Within r2SCAN, Rb$_3$Te in Pnma is found to have a computed band gap of 0.0 eV.

CaGeBi in Cmcm was studied in rev-vdW-DF2, where its density equals 6.55 g/cm³, its energy above competing phases equals 94 meV/atom and its states at Fermi level equals 0.46 per eV per atom.

MgCd$_7$Te$_8$ in F-43m was studied in HSE06, where its computed band gap equals 1.8 eV.

CaCo$_2$O$_4$ in P2/m was studied in r2SCAN, where its magnetic moment equals 0.0 μB per atom.

Within HSE06, RbTiO(NO$_3$)$_3$ in P2$_1$ is found to have a computed band gap of 4.2 eV.

GdMgRuB$_6$ in Pbam (temperature: 300) was studied in Boltzmann equation in r2SCAN (remark: without scattering by spins), where its mean lattice thermal conductivity in r2SCAN at 300 K equals 31.4 W/(m K), its lattice thermal conductivity in its worst direction at 300 K by the Boltzmann equation in r2SCAN equals 26.79 W/(m K) and its ratio of the best direction's lattice thermal conductivity to the worst's at 300 K by the Boltzmann equation in r2SCAN equals 1.51.

Within r2SCAN, BiAlTeO$_6$ in P-6c2 is found to have a magnetic moment of 0.0 μB per atom.

W$_4$FeB$_4$ in C2/m (gap: HSE06) was studied in PBEsol, with independent particles, where its thickness for an optical density of 3 at 193 nm equals 43 nm, its film's refractive index n at 193 nm equals 2.15 and its film's extinction coefficient k at 193 nm equals 2.44.

Within perturbation theory (r2SCAN), WMoTeSe$_3$ in Pmn2$_1$ (temperature: 600, bands: hse06, carriers: electrons, doping: 19) is found to have an electronic permittivity, as AMSET was given it of 13.0.

Within r2SCAN, Sc$_2$ZrC$_4$ in P4/mmm (spin-orbit: if heavy) is found to have a logarithmic mean energy of the phonons that couple in r2SCAN, with any correction for spin-orbit coupling of 39.1 meV, a London penetration depth without defects in r2SCAN, with any correction for spin-orbit coupling of 51 nm, a coherence length without defects in r2SCAN, with any correction for spin-orbit coupling of 592 nm, a spread of the superconducting gap over the Fermi surface in r2SCAN, with any correction for spin-orbit coupling of 40 % and a product of λ and the phonons' mean square energy in r2SCAN, with any correction for spin-orbit coupling of 1141 meV².

Within r2SCAN, LuCuO$_2$ in P6$_3$/mmc is found to have a density of 7.76 g/cm³, an energy above competing phases of 31 meV/atom and a cohesive energy of 6.05 eV/atom.

Within r2SCAN+rVV10, U$_8$VMo$_2$Tc in Pmmm is found to have a density of 17.82 g/cm³, an energy above competing phases of 45 meV/atom, a cohesive energy of 6.00 eV/atom and a states at Fermi level of 1.24 per eV per atom.

Within Boltzmann equation in PBEsol, NaCu$_3$TiSe$_4$ in P-43m (temperature: 300) is found to have a mean lattice thermal conductivity at 300 K by the Boltzmann equation in PBEsol of 1.32 W/(m K), a lattice thermal conductivity in its worst direction at 300 K by the Boltzmann equation in PBEsol of 1.32 W/(m K), a ratio of the best direction's lattice thermal conductivity to the worst's at 300 K by the Boltzmann equation in PBEsol of 1.00, a mean width of the phonons, as a share of their frequency, at 300 K by the Boltzmann equation in PBEsol of 4.46 % and a share of the lattice thermal conductivity that is tunnelling between modes at 300 K by the Boltzmann equation in PBEsol of 12.87 %.

AlB$_2$ in I4$_1$/amd was studied in linear response in r2SCAN, where its electron-phonon coupling λ equals 0.39.

V$_3$(BO$_3$)$_2$ in Pnnm (temperature: 300) was studied in Boltzmann equation in r2SCAN+U (remark: without scattering by spins), where its mean lattice thermal conductivity in r2SCAN+U at 300 K equals 17.0 W/(m K), its lattice thermal conductivity in its worst direction at 300 K by the Boltzmann equation in r2SCAN+U equals 16.01 W/(m K) and its ratio of the best direction's lattice thermal conductivity to the worst's at 300 K by the Boltzmann equation in r2SCAN+U equals 1.14.

Al2Ge4O11 in P-1 was studied in r2SCAN+D4, where its density equals 3.77 g/cm³ and its energy above competing phases equals 99 meV/atom.